Simulation summary

At the r²SCAN with half a core hole level, an O atom (neighbours Ga at 1.91 Å (which has 4 O), Ga at 2.06 Å (5 O), In at 2.24 Å (6 O), In at 2.30 Å (5 O); 2.44 Å from the defect) at an O vacancy (charge 0; the missing O was bonded to 2 In and 1 Ga; nearest metals In at 1.9 Å, In at 2.1 Å, Ga at 2.1 Å, In at 3.4 Å and In at 3.5 Å) in amorphous In-Ga oxide (In:Ga = 3:1) (1 eV broadening, energy scale calibrated to ZnO's measured peak) (remark: such values missed their lab check; a learned potential made the glass; it may ionize in a larger cell) shows an O K-edge absorption onset at a cross section of 0.25 Mb of 531.08 eV, a spectral centroid Ec of the oxygen K-edge absorption in the range 528 to 548 eV of 538.57 eV, an O K-edge NEXAFS peak position (1st of 4) of 532.8 eV, an energy of the 2nd of 4 peaks in the O K-edge XANES of 536.4 eV, an O K-edge XANES peak position (peak 3 of 4) of 539.4 eV and a X-ray absorption peak energy Ep (O K edge, 4th of 4 peaks) of 546.2 eV.

According to LAK with a full core hole on r²SCAN geometries, an O atom (neighbours Zn at 1.96 Å (which has 4 O), Zn at 2.00 Å (4 O), Zn at 2.05 Å (4 O), Zn at 2.19 Å (4 O), In at 2.60 Å (6 O)) in amorphous mixed oxide of indium, gallium and zinc in the atomic proportions 1:3:6 (defect-free, quenched sample 5, 1 eV broadening, energy scale calibrated to ZnO's measured peak) (remark: such values missed their lab check; a learned potential made the glass) has an O K-edge absorption onset at a cross section of 0.25 Mb of 531.99 eV, a spectral centroid Ec of the oxygen K-edge absorption in the range 528 to 548 eV of 538.18 eV, an O K-edge NEXAFS peak position (1st of 2) of 534.5 eV and an energy of the 2nd of 2 peaks in the O K-edge XANES of 539.9 eV.

At the r²SCAN with half a core hole level, an O atom (neighbours Zn at 2.04 Å (which has 4 O), In at 2.07 Å (5 O), In at 2.16 Å (6 O), In at 2.52 Å (6 O); 2.38 Å from the defect) at an O vacancy (charge +2; the missing O was bonded to 4 In; nearest metals In at 2.4 Å, In at 2.4 Å, In at 2.5 Å, In at 2.6 Å and Zn at 3.7 Å) in a-In-Zn-O (cation ratio In:Zn = 5:1) (1 eV broadening, energy scale calibrated to ZnO's measured peak) (remark: such values missed their lab check; a learned potential made the glass) shows an O K-edge absorption onset at a cross section of 0.25 Mb of 530.79 eV, a spectral centroid Ec of the oxygen K-edge absorption in the range 528 to 548 eV of 538.42 eV, an O K-edge NEXAFS peak position (1st of 4) of 533.1 eV, an energy of the 2nd of 4 peaks in the O K-edge XANES of 535.6 eV, an O K-edge XANES peak position (peak 3 of 4) of 537.1 eV and a X-ray absorption peak energy Ep (O K edge, 4th of 4 peaks) of 541.0 eV.

At the LAK with a full core hole on r²SCAN geometries level, the O atom (of those within 4 Å) whose 1s level changes most at an O vacancy (charge +2) in a-Ga-Zn-O (cation ratio Ga:Zn = 1:2) (remark: such values missed their lab check; a learned potential made the glass; most sites include a lasting rearrangement of the glass) shows a mean O K-edge absorption onset over 31 sites (cross-section threshold 0.25 Mb, 1 eV broadening, calibrated to the measured ZnO peak) of 532.03 eV, an O K-edge XANES onset energy (minimum across 31 sites, 0.25 Mb cross-section criterion, 1 eV broadening, energy scale aligned with the measured ZnO peak) of 530.70 eV, a highest O K-edge XAS onset energy among 31 sites (at a cross section of 0.25 Mb, broadened by 1 eV, aligned to the experimental ZnO peak) of 532.95 eV, a standard deviation (1σ) of the O K-edge absorption onset over 31 sites of 0.51 eV, a mean E_onset at the O K edge (5 sites bonded to 2 Ga + 1 Zn, threshold 0.25 Mb, broadening 1 eV, calibrated to expt. ZnO peak) of 532.30 eV and a mean E_onset at the O K edge (4 sites bonded to 2 Ga + 2 Zn, threshold 0.25 Mb, broadening 1 eV, calibrated to expt. ZnO peak) of 532.46 eV.

According to r²SCAN with a full core hole, an O atom (of a hydroxyl; neighbours Zn at 2.07 Å (which has 4 O), In at 2.13 Å (6 O), In at 2.19 Å (5 O); H at 0.998 Å; 1.0 Å from the defect) at interstitial H (charge +1; as a hydroxyl; nearest metals Zn at 2.4 Å, Zn at 2.4 Å, In at 2.5 Å, In at 2.6 Å and Ga at 2.7 Å) in amorphous mixed oxide of indium, gallium and zinc in the atomic proportions 2:1:2 (1 eV broadening, energy scale calibrated to ZnO's measured peak) (remark: such values missed their lab check; a learned potential made the glass) has an O K-edge absorption onset at a cross section of 0.25 Mb of 533.90 eV, a spectral centroid Ec of the oxygen K-edge absorption in the range 528 to 548 eV of 539.61 eV, an O K-edge NEXAFS peak position (1st of 3) of 535.3 eV, an energy of the 2nd of 3 peaks in the O K-edge XANES of 539.0 eV and an O K-edge XANES peak position (peak 3 of 3) of 546.6 eV.

At the r²SCAN with a full core hole level, an O atom (neighbours Ga at 1.89 Å (which has 5 O), In at 2.16 Å (5 O), In at 2.26 Å (5 O), In at 2.26 Å (6 O)) in low-density a-InGaZnO4 (ρ = 5.24 g/cm³) (defect-free, quenched sample 6, 1 eV broadening, energy scale calibrated to ZnO's measured peak) (remark: such values missed their lab check; a learned potential made the glass) shows an O K-edge absorption onset at a cross section of 0.25 Mb of 532.08 eV, a spectral centroid Ec of the oxygen K-edge absorption in the range 528 to 548 eV of 538.34 eV, an O K-edge NEXAFS peak position (1st of 2) of 534.5 eV and an energy of the 2nd of 2 peaks in the O K-edge XANES of 537.0 eV.

At the LAK with a full core hole on r²SCAN geometries level, an O atom (neighbours In at 2.01 Å (which has 5 O), In at 2.08 Å (5 O), In at 2.09 Å (5 O); 2.44 Å from the defect) at an O vacancy (charge +2; the missing O was bonded to 3 In; nearest metals In at 2.1 Å, In at 2.2 Å, In at 2.4 Å, In at 2.8 Å and In at 3.3 Å) in am-In2O3 (1 eV broadening, energy scale calibrated to ZnO's measured peak) (remark: such values missed their lab check; a learned potential made the glass) shows an O K-edge absorption onset at a cross section of 0.25 Mb of 531.04 eV, a spectral centroid Ec of the oxygen K-edge absorption in the range 528 to 548 eV of 538.14 eV, an O K-edge NEXAFS peak position (1st of 3) of 532.3 eV, an energy of the 2nd of 3 peaks in the O K-edge XANES of 535.6 eV and an O K-edge XANES peak position (peak 3 of 3) of 538.5 eV.

According to r²SCAN with half a core hole, an O atom (of a hydroxyl; neighbours Zn at 1.95 Å (which has 5 O), In at 2.10 Å (6 O); H at 0.983 Å; 0.98 Å from the defect) at interstitial H (charge +1; as a hydroxyl; nearest metals Zn at 2.3 Å, In at 2.6 Å, Ga at 2.8 Å, Zn at 2.9 Å and Ga at 2.9 Å) in amorphous mixed oxide of indium, gallium and zinc in the atomic proportions 1:3:2 (1 eV broadening, energy scale calibrated to ZnO's measured peak) (remark: such values missed their lab check; a learned potential made the glass; includes a lasting rearrangement of the glass) has an O K-edge absorption onset at a cross section of 0.25 Mb of 533.68 eV, a spectral centroid Ec of the oxygen K-edge absorption in the range 528 to 548 eV of 540.18 eV, an O K-edge NEXAFS peak position (1st of 2) of 537.1 eV and an energy of the 2nd of 2 peaks in the O K-edge XANES of 539.4 eV.

At the r²SCAN with half a core hole level, an O atom (neighbours Ga at 1.85 Å (which has 4 O), Zn at 1.91 Å (4 O), Zn at 1.98 Å (3 O); 2.44 Å from the defect) at an O vacancy (charge 0; the missing O was bonded to 1 Ga and 3 Zn; nearest metals Zn at 1.3 Å, Zn at 1.6 Å, Zn at 1.8 Å, Ga at 2.3 Å and Zn at 3.3 Å) in a-Ga-Zn-O (cation ratio Ga:Zn = 1:5) (1 eV broadening, energy scale calibrated to ZnO's measured peak) (remark: such values missed their lab check; a learned potential made the glass) shows an O K-edge absorption onset at a cross section of 0.25 Mb of 531.65 eV, a spectral centroid Ec of the oxygen K-edge absorption in the range 528 to 548 eV of 538.87 eV, an O K-edge NEXAFS peak position (1st of 2) of 535.4 eV and an energy of the 2nd of 2 peaks in the O K-edge XANES of 543.4 eV.

According to LAK with a full core hole on r²SCAN geometries, an O atom (neighbours In at 1.99 Å (which has 4 O), In at 2.12 Å (5 O), In at 2.13 Å (6 O)) in amorphous mixed oxide of indium, gallium and zinc in the atomic proportions 3:1:1 (defect-free, quenched sample 6, 1 eV broadening, energy scale calibrated to ZnO's measured peak) (remark: such values missed their lab check; a learned potential made the glass) has an O K-edge absorption onset at a cross section of 0.25 Mb of 531.11 eV, a spectral centroid Ec of the oxygen K-edge absorption in the range 528 to 548 eV of 538.33 eV, an O K-edge NEXAFS peak position (1st of 3) of 533.8 eV, an energy of the 2nd of 3 peaks in the O K-edge XANES of 537.8 eV and an O K-edge XANES peak position (peak 3 of 3) of 545.4 eV.

At the r²SCAN with half a core hole level, an O atom (neighbours Ga at 1.89 Å (which has 4 O), Ga at 1.90 Å (4 O), Ga at 1.99 Å (4 O), Zn at 2.48 Å (4 O); 2.62 Å from the defect) at an O vacancy (charge +2; the missing O was bonded to 1 Ga and 3 Zn; nearest metals Ga at 2.2 Å, Zn at 2.7 Å, Zn at 2.8 Å, Zn at 2.8 Å and Zn at 3.1 Å) in a-Ga-Zn-O (cation ratio Ga:Zn = 1:1) (1 eV broadening, energy scale calibrated to ZnO's measured peak) (remark: such values missed their lab check; a learned potential made the glass; includes a lasting rearrangement of the glass) shows an O K-edge absorption onset at a cross section of 0.25 Mb of 533.19 eV, a spectral centroid Ec of the oxygen K-edge absorption in the range 528 to 548 eV of 538.70 eV, an O K-edge NEXAFS peak position (1st of 2) of 535.3 eV and an energy of the 2nd of 2 peaks in the O K-edge XANES of 537.4 eV.

At the LAK with a full core hole on r²SCAN geometries level, an O atom (neighbours Zn at 1.96 Å (which has 4 O), Zn at 1.97 Å (4 O), Zn at 2.09 Å (5 O), In at 2.10 Å (5 O)) in amorphous In-Zn oxide (In:Zn = 1:5) (defect-free, quenched sample 4, 1 eV broadening, energy scale calibrated to ZnO's measured peak) (remark: such values missed their lab check; a learned potential made the glass) shows an O K-edge absorption onset at a cross section of 0.25 Mb of 531.66 eV, a spectral centroid Ec of the oxygen K-edge absorption in the range 528 to 548 eV of 538.85 eV, an O K-edge NEXAFS peak position (1st of 4) of 534.3 eV, an energy of the 2nd of 4 peaks in the O K-edge XANES of 538.0 eV, an O K-edge XANES peak position (peak 3 of 4) of 542.1 eV and a X-ray absorption peak energy Ep (O K edge, 4th of 4 peaks) of 546.0 eV.

At the r²SCAN with half a core hole level, an O atom (neighbours Ga at 1.92 Å (which has 4 O), Ga at 1.93 Å (4 O), Zn at 2.22 Å (4 O), Zn at 2.25 Å (4 O); 1.72 Å from the defect) at an O vacancy (charge +2; the missing O was bonded to 2 Ga and 1 Zn; nearest metals Ga at 2.0 Å, Zn at 2.1 Å, Zn at 2.7 Å, Ga at 3.2 Å and Ga at 3.2 Å) in amorphous In-Ga-Zn oxide (In:Ga:Zn = 2:3:1) (1 eV broadening, energy scale calibrated to ZnO's measured peak) (remark: such values missed their lab check; a learned potential made the glass; includes a lasting rearrangement of the glass) shows an O K-edge absorption onset at a cross section of 0.25 Mb of 532.50 eV, a spectral centroid Ec of the oxygen K-edge absorption in the range 528 to 548 eV of 538.46 eV, an O K-edge NEXAFS peak position (1st of 2) of 534.8 eV and an energy of the 2nd of 2 peaks in the O K-edge XANES of 536.5 eV.

At the r²SCAN with a full core hole level, an O atom (neighbours Zn at 1.91 Å (which has 4 O), Zn at 2.02 Å (4 O), Zn at 2.03 Å (4 O), In at 2.19 Å (5 O)) in amorphous mixed oxide of indium, gallium and zinc in the atomic proportions 1:1:2 (defect-free, quenched sample 8, 1 eV broadening, energy scale calibrated to ZnO's measured peak) (remark: such values missed their lab check; a learned potential made the glass) shows an O K-edge absorption onset at a cross section of 0.25 Mb of 532.28 eV, a spectral centroid Ec of the oxygen K-edge absorption in the range 528 to 548 eV of 538.35 eV, an O K-edge NEXAFS peak position (1st of 3) of 533.8 eV, an energy of the 2nd of 3 peaks in the O K-edge XANES of 535.8 eV and an O K-edge XANES peak position (peak 3 of 3) of 538.3 eV.

According to r²SCAN with a full core hole, an O atom (neighbours Ga at 1.78 Å (which has 4 O), Zn at 1.91 Å (5 O), Zn at 2.02 Å (5 O)) in amorphous In-Ga-Zn oxide (In:Ga:Zn = 1:4:1) (defect-free, quenched sample 5, 1 eV broadening, energy scale calibrated to ZnO's measured peak) (remark: such values missed their lab check; a learned potential made the glass) has an O K-edge absorption onset at a cross section of 0.25 Mb of 532.05 eV, a spectral centroid Ec of the oxygen K-edge absorption in the range 528 to 548 eV of 538.84 eV, an O K-edge NEXAFS peak position (1st of 4) of 534.8 eV, an energy of the 2nd of 4 peaks in the O K-edge XANES of 540.9 eV, an O K-edge XANES peak position (peak 3 of 4) of 544.3 eV and a X-ray absorption peak energy Ep (O K edge, 4th of 4 peaks) of 547.2 eV.

According to r²SCAN with a full core hole, an O atom (neighbours Ga at 1.90 Å (which has 4 O), Ga at 1.93 Å (4 O), Ga at 1.97 Å (4 O); 1.5 Å from the defect) at an O vacancy (charge +2; the missing O was bonded to 3 Ga; nearest metals Ga at 1.4 Å, Ga at 2.2 Å, Ga at 2.4 Å, Ga at 3.4 Å and Ga at 3.5 Å) in a-In-Ga-O (cation ratio In:Ga = 1:5) (1 eV broadening, energy scale calibrated to ZnO's measured peak) (remark: such values missed their lab check; a learned potential made the glass; the structure isn't a minimum in HSE06; includes a lasting rearrangement of the glass) has an O K-edge absorption onset at a cross section of 0.25 Mb of 532.72 eV, a spectral centroid Ec of the oxygen K-edge absorption in the range 528 to 548 eV of 538.47 eV, an O K-edge NEXAFS peak position (1st of 3) of 535.2 eV, an energy of the 2nd of 3 peaks in the O K-edge XANES of 537.5 eV and an O K-edge XANES peak position (peak 3 of 3) of 546.0 eV.

At the r²SCAN with a full core hole level, an O atom (neighbours Ga at 1.79 Å (which has 4 O), Ga at 1.88 Å (4 O), Ga at 1.91 Å (5 O)) in amorphous Ga-Zn oxide (Ga:Zn = 5:1) (defect-free, quenched sample 2, 1 eV broadening, energy scale calibrated to ZnO's measured peak) (remark: such values missed their lab check; a learned potential made the glass) shows an O K-edge absorption onset at a cross section of 0.25 Mb of 533.33 eV, a spectral centroid Ec of the oxygen K-edge absorption in the range 528 to 548 eV of 538.88 eV and an energy of the absorption maximum in the single-peaked O K-edge spectrum of 534.9 eV.

According to r²SCAN with half a core hole, an O atom (neighbours Zn at 2.04 Å (which has 4 O), In at 2.11 Å (5 O), In at 2.20 Å (6 O), In at 2.57 Å (6 O)) in amorphous In-Zn oxide (In:Zn = 2:1) (defect-free, quenched sample 2, 1 eV broadening, energy scale calibrated to ZnO's measured peak) (remark: such values missed their lab check; a learned potential made the glass) has an O K-edge absorption onset at a cross section of 0.25 Mb of 531.05 eV, a spectral centroid Ec of the oxygen K-edge absorption in the range 528 to 548 eV of 537.99 eV, an O K-edge NEXAFS peak position (1st of 2) of 533.1 eV and an energy of the 2nd of 2 peaks in the O K-edge XANES of 537.5 eV.

At the r²SCAN with a full core hole level, a random O atom in amorphous In-Ga-Zn oxide (In:Ga:Zn = 2:1:1) (defect-free) (remark: such values missed their lab check; a learned potential made the glass) shows a ⟨E_onset⟩ of the O K edge (mean of 6 sites coordinated to 3 In, σ_abs = 0.25 Mb, broadening 1 eV, aligned to exp. ZnO peak) of 531.18 eV, a mean E_onset at the O K edge (7 sites bonded to 3 In + 1 Ga, threshold 0.25 Mb, broadening 1 eV, calibrated to expt. ZnO peak) of 532.06 eV, a mean E_onset at the O K edge (7 sites bonded to 3 In + 1 Zn, threshold 0.25 Mb, broadening 1 eV, calibrated to expt. ZnO peak) of 531.62 eV, a ⟨E_onset⟩ of the O K edge (mean of 7 sites coordinated to 4 In, σ_abs = 0.25 Mb, broadening 1 eV, aligned to exp. ZnO peak) of 531.54 eV, a mean E_onset at the O K edge (6 sites bonded to 1 In + 2 Ga, threshold 0.25 Mb, broadening 1 eV, calibrated to expt. ZnO peak) of 532.33 eV and an arithmetic mean of the oxygen K-edge onsets of the 4 sites with bonds to 1 indium, 2 gallium and 1 zinc atoms (defined at 0.25 Mb, 1 eV spectral broadening, energy axis calibrated with the measured ZnO peak) of 532.58 eV.

According to LAK with a full core hole on r²SCAN geometries, an O atom (neighbours Ga at 1.90 Å (which has 4 O), Zn at 2.01 Å (4 O), In at 2.08 Å (5 O), Zn at 2.18 Å (5 O)) in amorphous mixed oxide of indium, gallium and zinc in the atomic proportions 5:1:6 (defect-free, quenched sample 5, 1 eV broadening, energy scale calibrated to ZnO's measured peak) (remark: such values missed their lab check; a learned potential made the glass) has an O K-edge absorption onset at a cross section of 0.25 Mb of 532.01 eV, a spectral centroid Ec of the oxygen K-edge absorption in the range 528 to 548 eV of 538.41 eV, an O K-edge NEXAFS peak position (1st of 2) of 535.0 eV and an energy of the 2nd of 2 peaks in the O K-edge XANES of 540.3 eV.

At the LAK with a full core hole on r²SCAN geometries level, the O atom (of those within 4 Å) whose 1s level changes most at an O vacancy (charge 0) in amorphous In-Ga oxide (In:Ga = 1:2) (remark: such values missed their lab check; a learned potential made the glass; some sites may ionize in a larger cell; some sites include a lasting rearrangement of the glass) shows a mean O K-edge absorption onset over 33 sites (cross-section threshold 0.25 Mb, 1 eV broadening, calibrated to the measured ZnO peak) of 531.89 eV, an O K-edge XANES onset energy (minimum across 33 sites, 0.25 Mb cross-section criterion, 1 eV broadening, energy scale aligned with the measured ZnO peak) of 530.07 eV, a highest O K-edge XAS onset energy among 33 sites (at a cross section of 0.25 Mb, broadened by 1 eV, aligned to the experimental ZnO peak) of 532.77 eV, a standard deviation (1σ) of the O K-edge absorption onset over 33 sites of 0.62 eV, a ⟨E_onset⟩ of the O K edge (mean of 4 sites coordinated to 3 Ga, σ_abs = 0.25 Mb, broadening 1 eV, aligned to exp. ZnO peak) of 532.61 eV and a mean E_onset at the O K edge (9 sites bonded to 2 In + 1 Ga, threshold 0.25 Mb, broadening 1 eV, calibrated to expt. ZnO peak) of 531.56 eV.

At the LAK with a full core hole on r²SCAN geometries level, an O atom (neighbours Ga at 1.85 Å (which has 4 O), In at 2.15 Å (6 O), In at 2.17 Å (5 O), In at 2.31 Å (6 O)) in amorphous mixed oxide of indium, gallium and zinc in the atomic proportions 10:1:1 (defect-free, quenched sample 5, 1 eV broadening, energy scale calibrated to ZnO's measured peak) (remark: such values missed their lab check; a learned potential made the glass) shows an O K-edge absorption onset at a cross section of 0.25 Mb of 532.01 eV, a spectral centroid Ec of the oxygen K-edge absorption in the range 528 to 548 eV of 538.73 eV, an O K-edge NEXAFS peak position (1st of 2) of 534.2 eV and an energy of the 2nd of 2 peaks in the O K-edge XANES of 540.8 eV.

At the LAK with a full core hole on r²SCAN geometries level, an O atom (of a hydroxyl; neighbours Zn at 2.01 Å (which has 4 O), Ga at 2.03 Å (5 O), Zn at 2.12 Å (4 O); H at 0.992 Å; 0.99 Å from the defect) at interstitial H (charge +1; as a hydroxyl; nearest metals Ga at 2.4 Å, Zn at 2.4 Å, Zn at 2.6 Å, In at 2.6 Å and In at 2.7 Å) in amorphous mixed oxide of indium, gallium and zinc in the atomic proportions 3:2:1 (1 eV broadening, energy scale calibrated to ZnO's measured peak) (remark: such values missed their lab check; a learned potential made the glass) shows an O K-edge absorption onset at a cross section of 0.25 Mb of 533.73 eV, a spectral centroid Ec of the oxygen K-edge absorption in the range 528 to 548 eV of 539.99 eV, an O K-edge NEXAFS peak position (1st of 2) of 536.4 eV and an energy of the 2nd of 2 peaks in the O K-edge XANES of 539.5 eV.

At the r²SCAN with half a core hole level, an O atom (neighbours Ga at 1.86 Å (which has 4 O), Zn at 1.92 Å (4 O), In at 2.09 Å (6 O)) in amorphous mixed oxide of indium, gallium and zinc in the atomic proportions 1:1:4 (defect-free, quenched sample 5, 1 eV broadening, energy scale calibrated to ZnO's measured peak) (remark: such values missed their lab check; a learned potential made the glass) shows an O K-edge absorption onset at a cross section of 0.25 Mb of 532.06 eV, a spectral centroid Ec of the oxygen K-edge absorption in the range 528 to 548 eV of 538.71 eV, an O K-edge NEXAFS peak position (1st of 2) of 534.2 eV and an energy of the 2nd of 2 peaks in the O K-edge XANES of 537.3 eV.

According to r²SCAN with a full core hole, the mean spectrum of 64 random O atoms in amorphous mixed oxide of indium, gallium and zinc in the atomic proportions 2:2:1 (defect-free, 1 eV broadening, energy scale calibrated to ZnO's measured peak) (remark: such values missed their lab check; a learned potential made the glass) has an O K-edge absorption onset at a cross section of 0.25 Mb of 531.92 eV, a spectral centroid Ec of the oxygen K-edge absorption in the range 528 to 548 eV of 538.49 eV and an energy of the absorption maximum in the single-peaked O K-edge spectrum of 534.0 eV.

According to r²SCAN with half a core hole, an O atom (neighbours Ga at 1.84 Å (which has 4 O), Zn at 1.92 Å (5 O), Zn at 2.02 Å (4 O), Zn at 2.18 Å (4 O)) in a-Ga-Zn-O (cation ratio Ga:Zn = 2:1) (defect-free, quenched sample 6, 1 eV broadening, energy scale calibrated to ZnO's measured peak) (remark: such values missed their lab check; a learned potential made the glass) has an O K-edge absorption onset at a cross section of 0.25 Mb of 532.35 eV, a spectral centroid Ec of the oxygen K-edge absorption in the range 528 to 548 eV of 539.35 eV, an O K-edge NEXAFS peak position (1st of 4) of 534.6 eV, an energy of the 2nd of 4 peaks in the O K-edge XANES of 538.4 eV, an O K-edge XANES peak position (peak 3 of 4) of 541.9 eV and a X-ray absorption peak energy Ep (O K edge, 4th of 4 peaks) of 545.0 eV.

According to r²SCAN with a full core hole, an O atom (neighbours Zn at 1.91 Å (which has 4 O), Zn at 1.91 Å (4 O), In at 2.05 Å (6 O)) in amorphous In-Zn oxide (In:Zn = 1:3) (defect-free, quenched sample 6, 1 eV broadening, energy scale calibrated to ZnO's measured peak) (remark: such values missed their lab check; a learned potential made the glass) has an O K-edge absorption onset at a cross section of 0.25 Mb of 531.37 eV, a spectral centroid Ec of the oxygen K-edge absorption in the range 528 to 548 eV of 538.47 eV, an O K-edge NEXAFS peak position (1st of 2) of 532.9 eV and an energy of the 2nd of 2 peaks in the O K-edge XANES of 536.6 eV.

According to LAK with a full core hole on r²SCAN geometries, an O atom (neighbours Zn at 2.00 Å (which has 4 O), Zn at 2.06 Å (4 O), In at 2.24 Å (6 O), In at 2.29 Å (6 O)) in a-In-Zn-O (cation ratio In:Zn = 1:1) (defect-free, quenched sample 6, 1 eV broadening, energy scale calibrated to ZnO's measured peak) (remark: such values missed their lab check; a learned potential made the glass) has an O K-edge absorption onset at a cross section of 0.25 Mb of 531.67 eV, a spectral centroid Ec of the oxygen K-edge absorption in the range 528 to 548 eV of 538.10 eV, an O K-edge NEXAFS peak position (1st of 3) of 533.7 eV, an energy of the 2nd of 3 peaks in the O K-edge XANES of 538.1 eV and an O K-edge XANES peak position (peak 3 of 3) of 542.6 eV.

According to r²SCAN with half a core hole, an O atom (neighbours In at 2.05 Å (which has 5 O), Zn at 2.16 Å (5 O), In at 2.28 Å (6 O), In at 2.29 Å (6 O)) in amorphous mixed oxide of indium, gallium and zinc in the atomic proportions 2:1:3 (defect-free, quenched sample 6, 1 eV broadening, energy scale calibrated to ZnO's measured peak) (remark: such values missed their lab check; a learned potential made the glass) has an O K-edge absorption onset at a cross section of 0.25 Mb of 530.94 eV, a spectral centroid Ec of the oxygen K-edge absorption in the range 528 to 548 eV of 538.12 eV, an O K-edge NEXAFS peak position (1st of 2) of 532.9 eV and an energy of the 2nd of 2 peaks in the O K-edge XANES of 539.8 eV.

According to r²SCAN with half a core hole, an O atom (of a hydroxyl; neighbours Ga at 2.03 Å (which has 5 O), Zn at 2.04 Å (4 O), In at 2.16 Å (6 O); H at 0.994 Å; 0.99 Å from the defect) at interstitial H (charge +1; as a hydroxyl; nearest metals Zn at 2.4 Å, Ga at 2.5 Å, In at 2.7 Å, Zn at 2.8 Å and Zn at 2.9 Å) in amorphous mixed oxide of indium, gallium and zinc in the atomic proportions 1:2:1 (1 eV broadening, energy scale calibrated to ZnO's measured peak) (remark: such values missed their lab check; a learned potential made the glass) has an O K-edge absorption onset at a cross section of 0.25 Mb of 534.24 eV, a spectral centroid Ec of the oxygen K-edge absorption in the range 528 to 548 eV of 540.51 eV, an O K-edge NEXAFS peak position (1st of 2) of 536.4 eV and an energy of the 2nd of 2 peaks in the O K-edge XANES of 540.6 eV.

At the r²SCAN with a full core hole level, an O atom (neighbours In at 2.17 Å (which has 6 O), In at 2.19 Å (6 O), In at 2.35 Å (6 O), In at 2.40 Å (5 O); 3.86 Å from the defect) at an O vacancy (charge 0; the missing O was bonded to 4 In; nearest metals In at 1.8 Å, In at 2.0 Å, In at 2.4 Å, In at 2.7 Å and In at 3.6 Å) in amorphous mixed oxide of indium, gallium and zinc in the atomic proportions 4:1:1 (1 eV broadening, energy scale calibrated to ZnO's measured peak) (remark: such values missed their lab check; a learned potential made the glass; it may ionize in a larger cell) shows an O K-edge absorption onset at a cross section of 0.25 Mb of 531.23 eV, a spectral centroid Ec of the oxygen K-edge absorption in the range 528 to 548 eV of 537.50 eV, an O K-edge NEXAFS peak position (1st of 2) of 533.2 eV and an energy of the 2nd of 2 peaks in the O K-edge XANES of 536.9 eV.